DFT results

DD-r²SCANH with spin-orbit coupling predicts that tetragonal Ca2LuO2N (I4/mmm) has a computed band gap of 2.46 eV. r2SCAN predicts that Hf3TiSn4O12 (R-3) has a volume of 17.5 Å³/atom.